Calculated properties

At the DFT-r2SCAN level, a Ru<sub>2</sub>VTa(110) slab (space group P4/mmm) (8.3 Å film) shows an E<sub>surf</sub> of 2.8 J m-2.

According to DFT-PBEsol, a (11-20)-oriented Ge3SSeTe surface (space group P3m1) (4.0-Å-thick slab) (remark: doubtful: the cells may differ in a second way, such as a distortion that only some of them made, so their differences needn't come from the stated change) has an E<sub>surf</sub> of 0.3 J m-2.

At the PET-OMat-S (machine-learned potential) level, the (001) face of vaesite (NiS<sub>2</sub>) (8.3 Å film) shows an E<sub>surf</sub> of 0.2 J m-2.

At the PET-OMat-S (machine-learned potential) level, an AlB<sub>2</sub>P<sub>3</sub>(11-20) slab (space group P3m1) (5.1 Å film) shows an E<sub>surf</sub> of 1.0 J m-2.